DFT results

Within DFT (LDA), substitutional Ir on the Cd site (Ir_Cd) in cadmium cyanamide (CdCN2) (R-3m) (1 in 8) is found to have a calculated maximum gap around the Fermi energy of 1.276 eV and a calculated ε(lowest unoccupied) − ε(highest occupied) of 0.000 eV.
A neutral vacancy on the Hf sublattice (V_Hf) (8-fold site) in Hf2Te3 (R-3) (30-atom cell) was studied in DFT (LDA), where its average DOS within approximately ±0.4 eV of the Fermi level equals 0.450 states/eV per atom.
a (010)-oriented HNiOCl surface (R3m) (9.7 Å film) was studied in HISS, where its net magnetic moment μ equals 0.50 μ_B/atom.
NbTaLi6O8 (P-1) was studied in MACE-MPA-0 (machine-learned potential), where its Hill-averaged shear modulus GH equals 43.23 GPa, its E_Hill equals 112.9 GPa, its maximum zone-centre phonon frequency ω_max of the modelled cell equals 721.8 1/cm, its Voigt-Reuss-Hill Poisson ratio ν_VRH equals 0.306, its vL (polycrystal) equals 5.718 km s⁻¹ and its aggregate shear-wave velocity VS equals 3.025 km s⁻¹.